First-principles data

A lattice vacancy in c-Si (charge -1, spin 1/2, about C2v symmetry, nucleus: Si with 4 Si at 2.36 to 2.37 Å, 6.12 Å from the atom with the most spin, mean of 2 alike) was studied in HSE06 hybrid DFT (remark: not the lowest state that a search found; the ground state is unsure; the isotropic part lacks core polarization), where its Si-29 contact hyperfine constant equals -9.70 MHz and its ²⁹Si anisotropic hyperfine parameter b (with A∥ = a + 2b) equals -1.80 MHz.